## single Au atom on freestanding 1H-MoS2 monolayer with two adjacent S vacancies in the top S layer, where the adatom comes to rest after approaching the upper face
r2SCAN+rVV10 results
Bader charge of Au: -0.23 e
Hirshfeld moment of Au: 0.06 μB
net spin moment: 1 μB
shortest Au-Mo distance: 2.70 Å